According to r2SCAN molecular dynamics, the W knock-on in WSe2 (2H polytype, coordination 6 to Se, 150-atom box at 0 K, r2SCAN+rVV10-relaxed lattice, recoil direction about 3° from [10-10], 65° away from a neighbour bond, impact parameter 1.5 Å relative to the W atom 2.9 Å ahead) (remark: not checked against measurements; from the kinematics of one head-on collision with a free atom) has a minimum H ion energy to give the threshold recoil (for any lasting damage) of 1310 eV, a minimum He ion energy to give the threshold recoil (for any lasting damage) of 340 eV, a minimum B ion energy to give the threshold recoil (for any lasting damage) of 135 eV, a minimum F ion energy to give the threshold recoil (for any lasting damage) of 83.6 eV, a minimum Ar ion energy to give the threshold recoil (for any lasting damage) of 48.4 eV and a minimum As ion energy to give the threshold recoil (for any lasting damage) of 34.5 eV.
According to r2SCAN molecular dynamics, a recoiling N atom in BN (F-43m) (bonded to 4 B, 184-atom cell at 0 K, kicked along [-0.2 -1 -0.57], 29° from pointing at a bonded neighbour, on a line that passes 0.8 Å from the B atom 1.4 Å ahead) (remark: not checked against measurements; from the kinematics of one head-on collision with a free atom) has a minimum H ion energy to give the threshold recoil (for any lasting damage) of 137 eV, a minimum He ion energy to give the threshold recoil (for any lasting damage) of 49.5 eV, a minimum B ion energy to give the threshold recoil (for any lasting damage) of 34.8 eV, a minimum F ion energy to give the threshold recoil (for any lasting damage) of 35.0 eV, a minimum Ar ion energy to give the threshold recoil (for any lasting damage) of 44.5 eV and a minimum As ion energy to give the threshold recoil (for any lasting damage) of 64.4 eV.
At the r2SCAN molecular dynamics level, the Mo knock-on in MoS2 (2H polytype, 6-fold S-coordinated, 150-atom supercell at 0 K, r2SCAN+rVV10 lattice constants, recoil along [1 -0.71 -0.29 -0.73], 24° from the nearest bond direction, impact parameter 1.0 Å to the S atom 2.2 Å ahead) (remark: not checked against measurements; from the kinematics of one head-on collision with a free atom) shows a minimum H ion energy to give the threshold recoil (for any lasting damage) of 479 eV, a minimum He ion energy to give the threshold recoil (for any lasting damage) of 128 eV, a minimum B ion energy to give the threshold recoil (for any lasting damage) of 54.1 eV, a minimum F ion energy to give the threshold recoil (for any lasting damage) of 35.7 eV, a minimum Ar ion energy to give the threshold recoil (for any lasting damage) of 23.7 eV and a minimum As ion energy to give the threshold recoil (for any lasting damage) of 20.0 eV.